{"compound": "(111) Be1 Ni2 Si1 surface", "space_group": "Fm-3m, No. 225", "system": "spin-unpolarized", "method": "DFT (r2SCAN)", "surface energy γ [J/m²]": 1.98}